Calculated properties

C substituting for O, with H added, near the a-Al2O3/a-InGaZn4O7 interface, 6.6 Å from interface 1 on the amorphous InGaZn4O7 side
functional: HSE06
remark: one site in one model; the glass itself may hold the carrier; the passivant doesn't stay bonded at the defect; includes a wider rearrangement of the stack; this method missed its lab check
+3/-1 CTL referenced to the VBM of amorphous InGaZn4O7: 2.41 eV

interstitial Ga near the interface of amorphous HfO2 on amorphous InGaZn4O7, 0.1 Å into the amorphous HfO2 from interface 2, bonded to 5 O at charge +3, bonded to 5 O at charge +1
functional: HSE06
remark: one site in one model; a metastable level; this method missed its lab check
+2/+1 CTL referenced to the VBM of amorphous InGaZn4O7: 2.11 eV
E_CBM(a-InGaZn4O7) − ε(+2/+1): 0.36 eV
+2/+1 CTL referenced to the VBM of amorphous HfO2: 2.13 eV
E_CBM(a-HfO2) − ε(+2/+1): 3.43 eV